Within r²SCAN, TiSnSb in Fddd is found to have a V_zz at the Sb nucleus of -20.9 ×10²¹ V/m², an EFG asymmetry (Sb) of 0.71, an absolute value of the nuclear quadrupole coupling constant of antimony of 275 MHz and a position of the highest-frequency peak in the antimony NQR spectrum of 76.4 MHz. C22H34MnN6O12 in P-1 was studied in r2SCAN+rVV10, where its V_zz at the Mn nucleus equals -3.97 ×10²¹ V/m², its EFG asymmetry (Mn) equals 0.50, its absolute value of the nuclear quadrupole coupling constant of manganese equals 31.7 MHz and its position of the highest-frequency peak in the manganese NQR spectrum equals 9.09 MHz. Within r²SCAN, MgAu6Zn6 in P6/mmm is found to have a V_zz at the Mg nucleus of 0.34 ×10²¹ V/m², an EFG asymmetry (Mg) of 0.00, an absolute value of the nuclear quadrupole coupling constant of magnesium of 1.63 MHz, a position of the highest-frequency peak in the magnesium NQR spectrum of 0.490 MHz, a V_zz at the Zn nucleus of 2.50 ×10²¹ V/m² and an EFG asymmetry (Zn) of 0.04. Within r²SCAN, MgCo3Al2 in P4/mmm is found to have a V_zz at the Mg nucleus of -0.05 ×10²¹ V/m², an EFG asymmetry (Mg) of 0.00, an absolute value of the nuclear quadrupole coupling constant of magnesium of 0.253 MHz, a position of the highest-frequency peak in the magnesium NQR spectrum of 0.076 MHz, a V_zz at the Al nucleus of -0.18 ×10²¹ V/m² and an EFG asymmetry (Al) of 0.00. Within r2SCAN+rVV10, AuSb in Cmcm is found to have a V_zz at the Sb nucleus of -9.25 ×10²¹ V/m², an EFG asymmetry (Sb) of 0.65, an absolute value of the nuclear quadrupole coupling constant of antimony of 121 MHz and a position of the highest-frequency peak in the antimony NQR spectrum of 34.0 MHz. C9H17NO4 in P2_1 was studied in r2SCAN+rVV10, where its V_zz at the N nucleus equals -9.39 ×10²¹ V/m², its EFG asymmetry (N) equals 0.02, its absolute value of the nuclear quadrupole coupling constant of nitrogen equals 4.64 MHz and its position of the highest-frequency peak in the nitrogen NQR spectrum equals 3.50 MHz. Within r2SCAN+rVV10, Rh2SbTe2 in P6_3/mmc is found to have a V_zz at the Rh nucleus of -1.95 ×10²¹ V/m², an EFG asymmetry (Rh) of 0.00, a V_zz at the Sb nucleus of 16.6 ×10²¹ V/m², an EFG asymmetry (Sb) of 0.00, an absolute value of the nuclear quadrupole coupling constant of antimony of 218 MHz and a position of the highest-frequency peak in the antimony NQR spectrum of 65.3 MHz. Within r2SCAN+rVV10, ordered TiSe1.5S0.5 in Pm is found to have a V_zz at the S nucleus of -0.82 ×10²¹ V/m², an EFG asymmetry (S) of 0.82, an absolute value of the nuclear quadrupole coupling constant of sulfur of 1.38 MHz and a position of the highest-frequency peak in the sulfur NQR spectrum of 0.765 MHz. In4Ga5 in I4/mmm was studied in r²SCAN, where its V_zz at the In nucleus equals 2.55 ×10²¹ V/m², its EFG asymmetry (In) equals 0.97, its absolute value of the nuclear quadrupole coupling constant of indium equals 47.6 MHz and its position of the highest-frequency peak in the indium NQR spectrum equals 7.29 MHz. Within r²SCAN, YAgS2 in Pnma is found to have a V_zz at the Ag nucleus of -11.2 ×10²¹ V/m², an EFG asymmetry (Ag) of 0.37, a V_zz at the Y nucleus of -1.38 ×10²¹ V/m² and an EFG asymmetry (Y) of 0.52. MnZrSe4 in P2/m was studied in r2SCAN+rVV10, where its V_zz at the Mn nucleus equals 1.67 ×10²¹ V/m², its EFG asymmetry (Mn) equals 0.49, its absolute value of the nuclear quadrupole coupling constant of manganese equals 13.4 MHz, its position of the highest-frequency peak in the manganese NQR spectrum equals 3.84 MHz, its V_zz at the Zr nucleus equals -1.99 ×10²¹ V/m² and its EFG asymmetry (Zr) equals 0.62. Within r²SCAN, CaNiSi2 in R-3m is found to have a V_zz at the Ca nucleus of 0.82 ×10²¹ V/m², an EFG asymmetry (Ca) of 0.00, an absolute value of the nuclear quadrupole coupling constant of calcium of 0.811 MHz, a position of the highest-frequency peak in the calcium NQR spectrum of 0.174 MHz, a V_zz at the Ni nucleus of -0.61 ×10²¹ V/m² and an EFG asymmetry (Ni) of 0.00. Sc4RhZn3 in Pmmm was studied in r²SCAN, where its V_zz at the Rh nucleus equals -3.07 ×10²¹ V/m² and its EFG asymmetry (Rh) equals 0.07. Ca2Au2Ga in C2/m was studied in r²SCAN, where its V_zz at the Ga nucleus equals 6.40 ×10²¹ V/m², its EFG asymmetry (Ga) equals 0.24, its absolute value of the nuclear quadrupole coupling constant of gallium equals 26.5 MHz and its position of the highest-frequency peak in the gallium NQR spectrum equals 13.4 MHz. Sm2NBr2Cl in C2/m was studied in r2SCAN+rVV10, where its V_zz at the N nucleus equals 1.78 ×10²¹ V/m², its EFG asymmetry (N) equals 0.23, its absolute value of the nuclear quadrupole coupling constant of nitrogen equals 0.880 MHz, its position of the highest-frequency peak in the nitrogen NQR spectrum equals 0.711 MHz, its V_zz at the Cl nucleus equals 3.58 ×10²¹ V/m² and its EFG asymmetry (Cl) equals 0.15. Within r2SCAN+rVV10, C4H8Br2CdO4Pb2 in P-1 is found to have a V_zz at the Cd nucleus of -4.59 ×10²¹ V/m² and an EFG asymmetry (Cd) of 0.31. Within r2SCAN+rVV10, Tl2YInI6 in R3 is found to have a V_zz at the Y nucleus of 0.074 ×10²¹ V/m², an EFG asymmetry (Y) of 0.00, a V_zz at the In nucleus of 1.78 ×10²¹ V/m², an EFG asymmetry (In) of 0.00, an absolute value of the nuclear quadrupole coupling constant of indium of 33.2 MHz and a position of the highest-frequency peak in the indium NQR spectrum of 5.54 MHz. Ag2PbSeS in I4cm was studied in r2SCAN+rVV10, where its V_zz at the Ag nucleus equals 14.2 ×10²¹ V/m², its EFG asymmetry (Ag) equals 0.19, its V_zz at the Pb nucleus equals -12.4 ×10²¹ V/m², its EFG asymmetry (Pb) equals 0.00, its V_zz at the Se nucleus equals -6.90 ×10²¹ V/m² and its EFG asymmetry (Se) equals 0.48. ScZr2Ni4Ge4 in Immm was studied in r²SCAN, where its V_zz at the Sc nucleus equals 0.38 ×10²¹ V/m², its EFG asymmetry (Sc) equals 0.95, its absolute value of the nuclear quadrupole coupling constant of scandium equals 2.04 MHz, its position of the highest-frequency peak in the scandium NQR spectrum equals 0.395 MHz, its V_zz at the Zr nucleus equals -4.49 ×10²¹ V/m² and its EFG asymmetry (Zr) equals 0.77. Sr2LaNbO6 in P2_1/c was studied in r²SCAN, where its V_zz at the Sr nucleus equals -5.48 ×10²¹ V/m², its EFG asymmetry (Sr) equals 0.37, its absolute value of the nuclear quadrupole coupling constant of strontium equals 40.4 MHz, its position of the highest-frequency peak in the strontium NQR spectrum equals 6.66 MHz, its V_zz at the La nucleus equals 5.44 ×10²¹ V/m² and its EFG asymmetry (La) equals 0.63. Within r2SCAN+rVV10, Cs2Cd2Se2S in C2/m is found to have a V_zz at the Cs nucleus of 8.16 ×10²¹ V/m², an EFG asymmetry (Cs) of 0.69, an absolute value of the nuclear quadrupole coupling constant of cesium of 0.677 MHz, a position of the highest-frequency peak in the cesium NQR spectrum of 0.138 MHz, a V_zz at the Cd nucleus of 4.63 ×10²¹ V/m² and an EFG asymmetry (Cd) of 0.92. RbCdF3 in R-3c was studied in r²SCAN, where its V_zz at the F nucleus equals 7.95 ×10²¹ V/m² and its EFG asymmetry (F) equals 0.01. Pd3Au2Sn2 in C2/m was studied in r²SCAN, where its V_zz at the Sn nucleus equals 9.19 ×10²¹ V/m² and its EFG asymmetry (Sn) equals 0.10. Within r²SCAN, ScNbB3 in Cmcm is found to have a V_zz at the Sc nucleus of 1.18 ×10²¹ V/m², an EFG asymmetry (Sc) of 0.19, an absolute value of the nuclear quadrupole coupling constant of scandium of 6.30 MHz, a position of the highest-frequency peak in the scandium NQR spectrum of 1.34 MHz, a V_zz at the Nb nucleus of 6.15 ×10²¹ V/m² and an EFG asymmetry (Nb) of 0.38. TaNb2Ir in Ama2 was studied in r²SCAN, where its V_zz at the Ta nucleus equals 14.9 ×10²¹ V/m², its EFG asymmetry (Ta) equals 0.20, its absolute value of the nuclear quadrupole coupling constant of tantalum equals 1140 MHz and its position of the highest-frequency peak in the tantalum NQR spectrum equals 243 MHz. Within r2SCAN+rVV10, C7H3NO4Pb in P21/c is found to have a V_zz at the Pb nucleus of -22.3 ×10²¹ V/m², an EFG asymmetry (Pb) of 0.46, a V_zz at the N nucleus of -7.69 ×10²¹ V/m², an EFG asymmetry (N) of 0.24, an absolute value of the nuclear quadrupole coupling constant of nitrogen of 3.80 MHz and a position of the highest-frequency peak in the nitrogen NQR spectrum of 3.08 MHz. Within r²SCAN, Co4AlGe3 in R3 is found to have a V_zz at the Al nucleus of -1.84 ×10²¹ V/m², an EFG asymmetry (Al) of 0.00, an absolute value of the nuclear quadrupole coupling constant of aluminum of 6.53 MHz, a position of the highest-frequency peak in the aluminum NQR spectrum of 1.96 MHz, a V_zz at the Ge nucleus of -7.53 ×10²¹ V/m² and an EFG asymmetry (Ge) of 0.26. Within r2SCAN+rVV10, C18H14F4I2N2S2 in P-1 is found to have a V_zz at the N nucleus of -6.33 ×10²¹ V/m², an EFG asymmetry (N) of 0.20, an absolute value of the nuclear quadrupole coupling constant of nitrogen of 3.13 MHz, a position of the highest-frequency peak in the nitrogen NQR spectrum of 2.51 MHz, a V_zz at the S nucleus of 16.4 ×10²¹ V/m² and an EFG asymmetry (S) of 0.73. Within r2SCAN+U, BiSnMoO6 in P42nm is found to have a V_zz at the Bi nucleus of 18.1 ×10²¹ V/m², an EFG asymmetry (Bi) of 0.13, an absolute value of the nuclear quadrupole coupling constant of bismuth of 185 MHz, a position of the highest-frequency peak in the bismuth NQR spectrum of 30.8 MHz, a V_zz at the Sn nucleus of -8.46 ×10²¹ V/m² and an EFG asymmetry (Sn) of 0.81. Within r²SCAN, Ti3NbIn2 in Cmmm is found to have a V_zz at the Nb nucleus of 4.50 ×10²¹ V/m², an EFG asymmetry (Nb) of 0.61, an absolute value of the nuclear quadrupole coupling constant of niobium of 34.8 MHz and a position of the highest-frequency peak in the niobium NQR spectrum of 5.62 MHz. CdGaAsS in R3m was studied in r²SCAN, where its V_zz at the Cd nucleus equals -6.66 ×10²¹ V/m², its EFG asymmetry (Cd) equals 0.00, its V_zz at the Ga nucleus equals 3.56 ×10²¹ V/m², its EFG asymmetry (Ga) equals 0.00, its absolute value of the nuclear quadrupole coupling constant of gallium equals 14.7 MHz and its position of the highest-frequency peak in the gallium NQR spectrum equals 7.36 MHz. HoFeC2 in Amm2 was studied in r²SCAN, where its V_zz at the Fe nucleus equals -6.52 ×10²¹ V/m², its EFG asymmetry (Fe) equals 0.71, its V_zz at the C nucleus equals 2.05 ×10²¹ V/m² and its EFG asymmetry (C) equals 0.65.